Computed values

r2SCAN+rVV10 gives B2H6 adsorbed on bare Pt(111) (coverage 0.94 per nm², reacted: split into B2H3 (on Pt) and 3 × H (on Pt), 4 B-H bonds opened) a shortest adsorbate–surface B–Pt distance of 2.09 Å and a shortest adsorbate–surface H–Pt distance of 1.83 Å.